DFT results

glassy GeO2, reaction Ge-O + HCl → Ge-Cl + H-O of one molecule with one Ge-O bond, for one 1.75 Å Ge–O bond chosen for its low-energy transition state, attacked Ge coordinated by 4 O, leaving O by 2 Ge, Ge–O–Ge angle 119° by PBE0-D3(BJ) on r²SCAN+rVV10 geometries (remark: a learned potential made the glass) -> computed supercell bandgap at the Γ point prior to insertion of the molecule 6.01 eV, computed cell bandgap at the Γ point with the molecule adjacent, prior to reaction 5.38 eV, computed cell bandgap at the Γ point after the reaction 5.87 eV